DFT results

epsilon-FeSi (space group P213), Cu-on-Si substitution, 1 out of 16 | DFT-PBEsol (remark: doubtful: the moment doesn't fit the electron count, so bands are partly filled on this k-mesh) | cell spin magnetic moment: 3.202 μ_B | largest on-site spin moment: 0.736 μ_B
D022 NbPd3, Ag-on-Pd substitution (site 1 of 2), 1 out of 27 | r²SCAN+D3(BJ)-ATM | substitution energy E_sub: 1.0 eV
trigonal In7 Mg2 (space group P-31m) | PET-OMat-S (machine-learned potential) | volume per atom: 26 Å³/atom
rhombohedral O1 Sc1 (space group R-3m) | r²SCAN0+SOC (remark: doubtful) | calculated largest energy gap near the Fermi level: 0.818 eV | calculated energy separation between the highest filled and lowest empty states: 0.818 eV
Mg2 Pd1 Sn2, slab model of the (101) surface, about 9 Å thick, orientation given in the ordered crystal's axes, with indium in place of the outermost magnesium | DFT-r2SCAN | vacuum work function: 4.2 eV
trigonal Ba1 Ge2 Y1 Zn2 (space group P-3m1) | PET-OMat-S (machine-learned potential) | C44: 35.44 GPa | νH: 0.214 | polycrystalline longitudinal elastic wave velocity vl: 4.234 km/s | vt (polycrystal): 2.554 km/s | Debye temperature ΘD from the average sound velocity: 290.9 K
rhombohedral Nb4 Rh1 (space group R-3m) | DFT-PBEsol | K0: 207 GPa
rhombohedral As1 Ca1 S1 Y1 (space group R3m) | DFT-r2SCAN | K0: 66 GPa
tetragonal Cl4 K2 Ni1 (space group I4/mmm) | DFT-HSE06 | magnetic moment: 0.3 μ_B/atom
orthorhombic Cd2 Hg3 S3 Se2(010) (space group Imm2), d_slab = 8.5 Å | DFT-r2SCAN | calculated bandgap: 1.1 eV
Cd2 Mg1 S3, slab model of the (10-10) surface, ~10 Å thick ({211} of the parent cubic lattice), outermost Cd replaced by Zn | DFT-HSE06 | valence band maximum below the vacuum level: 6.3 eV
rhombohedral Fe2 Mn1 Ni1 (space group R-3m) | DFT-PBEsol (remark: doubtful) | ΔHf: 0.0 eV atom⁻¹
monoclinic O9 Pb3 Ti1 Zr2 (space group Cm), Ag-on-Pb substitution (7-fold site), 1 out of 9 | MACE-MPA-0 (machine-learned potential) | substitution energy E_sub: 2.4 eV
cubic Pb3 Si4 Zn5 (space group P-43m) | DFT-r2SCAN | volume per atom: 22 Å³/atom
monoclinic Ge4 Pd2 Sc3 (space group C2/m), Al-on-Ge substitution (9-fold site), 1 out of 12 | r²SCAN+D3(BJ) | density of states N(E) averaged over approximately EF ± 0.4 eV: 0.414 states/eV per atom
tetragonal Au1 Pd2 (space group I4/mmm), neutral Au antisite on the Pd site, 27-atom host supercell, Pd-rich regime | r²SCAN+SOC | defect formation energy: 0.1 eV